{"compound": "Au2 Pt3", "space_group": "R-3m", "method": "DFT-r2SCAN", "G [GPa]": 43, "Young's modulus E [GPa]": 121}